Calculated properties

Formula & Symmetry & System & Method & Remark & Result \\
\hline
monoclinic ScNiF$_{5}$ & C2/c & V$_{\mathrm{Ni}}^{0}$, 28-site supercell & DFT-PBEsol & not the ground state; doubtful: the run may have ended in a false, metastable or unconverged electronic or spin state & net magnetic moment of the simulation cell (spin only) 4.002 μ_B; maximum site-projected spin moment 1.567 μ_B \\
monoclinic Hf$_{2}$S$_{3}$Se & Pm & - & optB88-vdW & doubtful & m$_{e}$* 0.57 m_e \\
tetragonal Nb$_{14}$VSn & P4/mmm & Vac$_{\mathrm{Nb}}^{0}$ (site 1 of 5), 32-site supercell & DFT-HSE06 & - & DOS near E$_{F}$ (about ±0.4 eV) 0.913 states/eV per atom \\
orthorhombic LaYNiCu & Amm2 & - & MACE-MPA-0 (machine-learned potential) & without LO-TO splitting & ω$_{max}$(Γ) 145 cm^-1 \\